Simulation summary

* orthorhombic AlIn2Ga3Sb6 in No. 21: r²SCAN (remark: doubtful: it includes the strain energy of another functional's geometry) energy of mixing from InGaSb2 and AlGaSb2 in the C222 structure -7.695 meV/atom